Computed values

| compound | symmetry | system | functional | remark | result |
|---|---|---|---|---|---|
| Pt5SnP | P4/mmm | (101) surface, ending in Pt over Pt and Pt | DFT (r2SCAN) | - | work function 4.71 eV |
| Sr5BiNi2O10 | I4/mmm | (103) surface, ending in O over Sr | DFT (r2SCAN) | - | work function 4.21 eV |
| (20-1) monoclinic Yb2GeSe4 surface | P21/m, monoclinic | Yb-terminated, with 4 Se beneath | r2SCAN+rVV10 | - | work function 4.31 eV |
| (001) monoclinic InNiBa surface | C2/m, monoclinic | Ba-terminated, with In beneath | DFT (r2SCAN) | - | outer atoms move out from slab middle (Ba) -0.06 Å |
| (010) monoclinic SnPdBa surface | P21/c, monoclinic | Pd-terminated, with BaSn beneath | DFT (r2SCAN) | - | work function 3.17 eV |
| 1T-ZrTe2 | P-3m1 | - | r2SCAN+rVV10 | - | calculated band gap 0.00 eV |
| Li2CaGeO4 | I-42m | Ca on Li's site | r2SCAN with HSE06 band edges | - | unpaired electrons (charge +1) 0.00; unpaired electrons (charge 0) 1; unpaired electrons (charge -1) 0.00 |
| (110) orthorhombic PbLi4O4 surface | Cmcm, orthorhombic | Li-terminated, with 2 Li beneath | DFT (r2SCAN) | - | surface energy 0.52 J/m2 |
| chalcopyrite SnBeAs2 | - | As interstitial (As_{i}) | r2SCAN with HSE06 band edges | - | zero phonon line (hole capture at charge -1) 0.67 eV; relaxation energy (hole capture at charge -1) 0.23 eV; emission peak if radiative (hole capture at charge -1) 0.45 eV; emission width at 300 K (hole capture at charge -1) 0.26 eV |
| cubic Be3ZnSe4 | P-43m, cubic | antisite Be on the Zn sublattice (BeZn), in the growth that favours it most | r2SCAN with HSE06 band edges | Its formation energy is below zero at every Fermi level, so either the crystal takes up this defect in bulk, or a competing phase that would limit it isn't listed | formation energy with Fermi level at valence band top (charge 0) -0.17 eV |
| (10-12) trigonal GeAsTe3 surface | P-31m, trigonal | Te-terminated, with Te, GeAs, Te and Te beneath, from the bulk band edges | r2SCAN+rVV10 | - | ionization energy 4.79 eV |
| (010) orthorhombic Sn2Zr surface | Fddd, orthorhombic | Sn-terminated, with Zr beneath | DFT (r2SCAN) | - | work function 4.42 eV |
| (100) tetragonal ZrHfO4 surface | P4/nbm, tetragonal | terminated by 2 O, with HfZr beneath, from the bulk band edges | hybrid DFT (HSE06) | - | ionization energy 8.99 eV |
| orthorhombic RhLaO3 | - | substitutional C impurity at the O site (CO), site 4c at 0.48 0.25 0.6, in the growth that favours it most | r2SCAN with HSE06 band edges | further charges may be stable | formation energy with Fermi level in mid gap 5.53 eV |
| (110) orthorhombic NbGd3O7 surface | C2221, orthorhombic | O-terminated, with 2 O beneath, from the bulk band edges | DFT (r2SCAN) | - | ionization energy 6.15 eV |
| tetragonal AlZn2CuSe4 | I-42m, tetragonal | neutral vacancy on the Cu sublattice (VCu), Cu-rich | DFT (r2SCAN) | - | formation energy 0.53 eV |